First-principles data

HfZr2GeO8 (Pm), neutral O vacancy (site 4 of 8), 24-atom cell, from the pure elements by MACE-MPA-0 (machine-learned potential) => formation energy 3.7 eV
C40 TaSi2 (P6222) by PBEsol (remark: doubtful: it includes the strain energy of another functional's geometry) => ΔHf -0.6 eV per atom; vs experimental value: formation enthalpy -119.3 kJ/mol (298 K)
ScCl3 (R-3), sheet, 2 layers by PBE+D3(BJ) => E_vac − E_CBM 4.3 eV
Ge₂Sn₃Si₃ (R3m) by PBEsol => crystal density 4.689 g/cm³, mean distance to the closest neighbouring atom 2.515 Å, lattice constant a 4.185 Å, c lattice constant 41.03 Å, average distance from Si to its 4 nearest neighbors 2.548 Å, average distance from Sn to its 4 nearest neighbors 2.592 Å
low-temperature Mn₄Al₁₁, zinc replacing aluminum (Zn_Al) (site 3 of 6), 1/22 substitution by PBEsol => net spin magnetic moment per cell 3 Bohr magnetons, highest spin moment of any atom 1.279 Bohr magnetons
InAlO3 (P63/mmc), (10-10) surface, 11.3 Å film by PBE0@PBE => ionization potential 7.2 eV
MoN (P6₃/mmc), neutral molybdenum-site vacancy (V_Mo) (site 2 of 2), 32-atom simulation cell, N-rich chemical potentials by revPBE (remark: doubtful: it includes the strain energy of another functional's geometry) => formation energy -1.1 eV
Ni₂GeSi (Pmn2₁) by PBE => lattice constant a 3.392 Å, b-axis lattice constant 5.329 Å, c lattice constant 5.740 Å, crystal density 6.981 g/cm³, mean distance to the closest neighbouring atom 2.322 Å, minimum interatomic distance 2.280 Å
ZrGeO₄ (Cmmm), neutral zirconium on the germanium site (Zr_Ge), 24-atom simulation cell by PBEsol => calculated largest energy gap near the Fermi level 2.082 eV, calculated energy gap between occupied and unoccupied states 2.082 eV
Ag₂LiCl₂Br (P3m1), (112̄0) face, 7.7 Å thick film by PBE+D3 (remark: doubtful: it includes the strain energy of another functional's geometry) => surface energy 0.5 J m⁻²
1T-HfSe₂, neutral interstitial hydrogen atom (Hᵢ), 27-atom simulation cell by LDA => calculated energy gap between occupied and unoccupied states 0.000 eV
Ga4TeSeS2 (P3m1) by r²SCAN0 => calculated largest energy gap near the Fermi level 2.096 eV, calculated energy gap between occupied and unoccupied states 2.096 eV